Computed values

SiO₂(101) (α-cristobalite, 4.9 single silanols/nm²), reaction O-WF5* + HCOOH → O-WF4(O2CH)* + HF (co-reactant's ligand exchange; following O-H* + WF6 → O-WF5* + HF; the grafted W is bonded to one O of the surface), 1.63 nm² cell
functional: RPBE//r2SCAN+rVV10
remark: not checked against measurements
reactant adsorption energy (negative if bound): -0.33 eV
overall reaction energy ΔE (isolated reactants → isolated products): 0.61 eV
overall reaction energy at the most favourable site found (isolated reactants → isolated products): 0.64 eV
reaction energy from isolated reactants to adsorbed products (before desorption): 0.30 eV
ΔE for desorption of the volatile product: 0.30 eV